Q: What does one-shot HSE06 on r2SCAN+rVV10 orbitals and geometries give for a free-standing (100) film of 6 cation layers cut from monoclinic (P21/c) ZrO2 (at +3% biaxial strain, bare) (remark: not checked against measurements)?
A: The surface energy (mean of both faces, relative to the equally strained crystal) is 1.51 J/m2, the energy relative to the bulk monoclinic (P21/c) phase without strain is 541.5 meV per cation and the energy of the equally strained crystal that it was cut from relative to the bulk monoclinic (P21/c) phase without strain is 79.1 meV per cation.

Task: estimate the HSE06 result for AlPd5I2 (I4/mmm) (r2SCAN structure) (remark: without dispersion, so weakly bound layers or chains may lie too far apart).
Answer: ballistic conductance per area (across the (001) plane) 0.0573 ×10¹⁵ S/m², ballistic conductance per area (across the (100) plane) 0.182 ×10¹⁵ S/m², ballistic conductance per area (across the (110) plane) 0.233 ×10¹⁵ S/m², ballistic conductance per area (across the (101) plane) 0.180 ×10¹⁵ S/m² and ballistic conductance per area (across the (111) plane) 0.231 ×10¹⁵ S/m²

Q: What does rev-vdW-DF2 give for the Si-terminated NbSi2(10-12) surface with one Si atom at 4.1 Å depth replaced by Sn?
A: The height of Sn above the clean surface's top atoms is -4.06 Å, the displacement of Sn from the lattice site is 0.08 Å, the distance from Sn to the nearest Si is 2.69 Å, the distance from Sn to the nearest Nb is 2.72 Å, the Bader charge of Sn is -0.11 e and the largest displacement of a host atom is 0.20 Å.

Task: estimate the r2SCAN + defect scattering theory result for an oxygen interstitial defect (O(i)) in rhodium silicide (P213) (remark: not checked against measurements; only the initial slope, as a whole at.% may add far less).
Answer: residual resistivity in the dilute limit 572 μΩ cm per at.%

Q: What does HSE06+D3(BJ)//r2SCAN+rVV10 give for an adsorbed Mn monomer on the clean (0001) surface of beta-Si3N4 (remark: the same calculation in r2SCAN+rVV10 missed its lab check on metal adatoms; the surface is metastable, as it has a lower form)?
A: The adsorption energy from the free atom (negative if bound) is -4.155 eV.

Q: What does rev-vdW-DF2 give for loss of one Cl atom from adsorbed SiCl2CH2CHCH2 to the surface, forming SiClCH2CHCH2* and Cl*, on Si-terminated CoSi2(111) (remark: not checked against measurements)?
A: The reaction energy (each species adsorbed separately) is 0.20 eV.

Q: What does HSE06 give for polar orthorhombic (Pca21) HfO2 with Er on 18.8% of the cation sites and compensating vacancies on 4.69% of the O sites (stress-free, one quasi-random Hf26Er6O61 cell) (remark: not checked against measurements; the polar phase is strongly distorted; 4f levels left out)?
A: The calculated band gap (counting any defect levels) is 5.55 eV.

Task: estimate the rev-vdW-DF2 result for free-standing monolayer MoSSe (Janus 2H) (remark: such values missed their lab check).
Answer: valence band maximum relative to the vacuum level -5.86 eV

Task: estimate the HSE06 on r2SCAN geometries result for an O atom (bonded to 2 In and 2 Ga; to 2 In and 1 Ga without the defect; 2.92 Å from the defect) at interstitial H (charge -1; as H on metal; nearest metals In at 1.8 Å, Ga at 2.7 Å, Zn at 2.9 Å, Ga at 2.9 Å and In at 2.9 Å) in a-InGaZnO4 (cooling rate 3 K/ps) (remark: such values missed their lab check; a learned potential made the glass; usually not the lowest form at this charge; includes a lasting rearrangement of the glass).
Answer: quadrupole coupling C_Q of ¹⁷O -3.84 MHz

Task: estimate the scalar-relativistic MP2 result for the B–Cu pair (neutral atoms, isolated) (lowest electronic state found, spin-unrestricted) (remark: unlike r2SCAN's).
Answer: net number of unpaired spins (1.2 Å apart) 0.00, net number of unpaired spins (1.3 Å apart) 0.00 and net number of unpaired spins (1.4 Å apart) 0.00

Task: estimate the ωB97X-D3(BJ) result for the gas-phase formation of SiHI2CH2CH3 and AlH(C2H5)2 from SiH2I2 and Al(C2H5)3 via ligand exchange.
Answer: Si-C distance (new bond in the first product) 1.86 Å, Si-C Mayer bond order (new bond in the first product) 1.11, Hirshfeld charge on the Si in the first product 0.27 e, Al-H distance (new bond in the second product) 1.60 Å, Al-H Mayer bond order (new bond in the second product) 0.95 and Hirshfeld charge on the Al in the second product 0.54 e

Q: What does ωB97M-V//ωB97X-D3(BJ) give for gaseous InCl3(thf) (name: trichloro(tetrahydrofuran)indium) (remark: not checked against measurements)?
A: The vertical ionization energy is 11.02 eV, the adiabatic ionization energy is 9.95 eV, the vertical electron affinity is 0.04 eV, the adiabatic electron affinity (the anion is in loosely held pieces) is 1.53 eV and the anion vertical detachment energy (the anion is in loosely held pieces) is 3.67 eV.

Q: What does r2SCAN-D4/SMD//B3LYP-D4 give for aqueous Si-O scission with OH⁻ as the etching species (Si(OH)2F-OSi(OH)3 cluster for SiO2) (1 further explicit water, etchant at 1 mol/L, associative path) (remark: this method missed its lab check; with so few waters the separated reactants lie too high, so the etchant seems too reactive)?
A: The Gibbs energy barrier at 25 °C (largest rise from the reactants or any minimum reached first) is 43.8 kJ/mol and the log10 of the Eyring rate per bond in s⁻¹ (25 °C, 1 mol/L of etchant) is 5.1.

Q: What does transition-state theory on rev-vdW-DF2//r2SCAN+rVV10 give for the reaction Mo(C6H6)2 → Mo(C6H6)* + C6H6 on amorphous Ta2O5 with 4.7 OH per nm² (1.27 nm² cell, gas at 10 Pa) (remark: this method missed its lab check on sticking probabilities; a lower path may exist; a structure isn't fully relaxed; one patch of a glass that a learned potential made; the adsorbed product is no minimum; the products lie above the transition state; the slab has a lower form; with estimated vibrations)?
A: The log10 of the net rate per site in s⁻¹, ignoring competing reactions (150 °C) is -17.6, the log10 of the net rate per site in s⁻¹, ignoring competing reactions (250 °C) is -13.6, the log10 of the net rate per site in s⁻¹, ignoring competing reactions (350 °C) is -11.0 and the log10 of the net rate per site in s⁻¹, ignoring competing reactions (450 °C) is -9.0.

Q: What does r²SCAN give for an In atom (neighbours O at 2.10, 2.10, 2.19, 2.20, 2.23 and 2.31 Å; nearest metal Ga at 3.04 Å; 4.02 Å from the defect) at an O vacancy (charge +1; the missing O was bonded to 2 Ga and 1 Zn; nearest metals Ga at 1.6 Å, Ga at 1.9 Å, Zn at 2.1 Å, Zn at 3.0 Å and In at 3.2 Å) in a-In–Ga–Zn–O with cation ratio In:Ga:Zn = 2:1:2 (remark: a learned potential made the glass; this form is never the stable one in HSE06)?
A: The net s spin on the atom (in its PAW sphere) is 0.001 electrons, the net p spin on the atom (in its PAW sphere) is 0.000 electrons and the net d spin on the atom (in its PAW sphere) is 0.000 electrons.

Task: estimate the r2SCAN+rVV10 result for the reaction Si-C + H2O → Si-OH + H-C of one molecule with one Si-C bond in hydrogenated amorphous silicon carbonitride (a-SiCN:H, 21 at.% H, Si46N32C26H28 cell) (at one 2.08 Å bond picked as typical, with the attacked Si bonded to 1 H, 1 N and 2 C, and the leaving C to 1 H and 3 Si at angles of 93°, 120° and 138° to the bond) (remark: not checked against measurements; the glass is a bond-switching model; this glass's gap and easiest reactions may be those of defects).
Answer: energy of the molecule beside the bond before it reacts (relative to the free gas and the empty glass) 0.17 eV

Task: estimate the PBEsol result for randomly placed Si vacancies in iridium monosilicide (Pnma) (3.0 per 100 lattice sites, or 6% of the Si sites) (remark: a cell changed shape, which a film might not allow).
Answer: density of states at the Fermi level 0.24 states/(eV atom)

Q: What does DD-r2SCAN give for S on O's site in MgO (Fm-3m) (net spin 0 μB at charge +4 and 1 μB at charge +3) (remark: a lower electronic state was found; one charge is never the lowest (negative U); an unsure charge correction; one vibration describes it poorly; such barriers missed their lab check, and real ones can be far lower)?
A: The Marcus capture barrier (electron capture at charge +4) is 0.55 eV, the classical capture barrier from the configuration-coordinate curves (hole capture at charge +3) is 0.35 eV and the Marcus capture barrier (hole capture at charge +3) is 0.10 eV.

Q: What does r²SCAN give for a Zn atom (neighbours O at 2.01, 2.04, 2.05 and 2.33 Å; H at 1.64 Å; nearest metal Zn at 2.67 Å; 1.64 Å from the defect) at interstitial H (charge -1; as H on metal; nearest metals Zn at 1.6 Å, Zn at 1.7 Å, Zn at 2.7 Å, Zn at 3.0 Å and Zn at 3.0 Å) in a-In–Ga–Zn–O with cation ratio In:Ga:Zn = 1:3:6 (remark: not checked against measurements; a learned potential made the glass; usually not the lowest form at this charge; without the cell's charged background, about 0.2 eV higher per unit of positive charge; with the core hole its sign may differ)?
A: The initial-state Zn 1s binding-energy shift (relative to its element's mean in the defect-free film) is 0.61 eV and the initial-state Zn 1s binding-energy shift (relative to the same atom without the defect) is 0.02 eV.

Task: estimate the RPBE//r2SCAN+rVV10 result for the reaction Al(CO)* + 3 F* → Al vacancy + AlF3(CO)(g) at a top Al atom (originally bonded to 3 F and 3 O) on fluorinated α-Al2O3 (0001) surface with an F coverage of 10.2 nm⁻² (in a rebuilt form of the surface, 1.37 nm² cell) (remark: not checked against measurements; the starting site has a lower form; the surface has many rebuilt forms, and lower ones may exist).
Answer: desorption energy of the etch product 2.74 eV

Task: estimate the r2SCAN+rVV10 result for imidazole adsorbed on bare Mo(110) surface (1.12 nm² cell).
Answer: shortest distance from the molecule's N to the surface's Mo 2.09 Å, shortest distance from the molecule's C to the surface's Mo 2.27 Å, elongation of the molecule's most stretched N-C bond on adsorption 9 % and net Bader charge of the adsorbed molecule -1.00 e

Q: What does scalar-relativistic ωB97M-V give for the Ag–Lu pair (neutral atoms, isolated) (lowest electronic state found, relative to the separate atoms) (remark: not checked against measurements)?
A: The interaction energy (0.9 Å apart) is 381.9 eV, the interaction energy (1 Å apart) is 232.6 eV, the interaction energy (1.1 Å apart) is 145.5 eV, the interaction energy (1.2 Å apart) is 92.78 eV, the interaction energy (1.3 Å apart) is 59.82 eV and the interaction energy (1.4 Å apart) is 38.63 eV.

Task: estimate the r2SCAN+rVV10 result for a 2-atom Ag cluster on TiN(111) terminated by a complete F layer at the positions of the next N layer (lowest form found, unreacted with the surface) (remark: this method missed its lab check; an idealized termination).
Answer: binding energy per atom against isolated adatoms (positive if bound) 0.86 eV, energy to detach one atom as an isolated adatom 1.72 eV, energy per atom relative to the bulk metal 2.10 eV and binding energy per atom against free atoms (positive if bound) 1.07 eV

Q: What does LAK on r2SCAN geometries give for a Ga atom (neighbours O at 1.89, 1.89 and 1.89 Å; nearest metal Ga at 3.03 Å; 2.33 Å from the defect) with the most spin in its sphere at an O vacancy holding one H (charge 0; as H on metal; the missing O was bonded to 3 Ga; nearest metals Ga at 1.6 Å, Ga at 1.9 Å, Ga at 2.3 Å, Ga at 3.4 Å and Ga at 3.6 Å) in a-InGaO (In:Ga = 1:5) (remark: not checked against measurements; a learned potential made the glass; the isotropic part lacks core polarization; this form is never the stable one in HSE06)?
A: The isotropic ⁶⁹Ga hyperfine coupling is 3297 MHz, the principal ⁶⁹Ga hyperfine value (smallest in size) is 3213 MHz, the principal ⁶⁹Ga hyperfine value (middle in size) is 3214 MHz and the principal ⁶⁹Ga hyperfine value (largest in size) is 3463 MHz.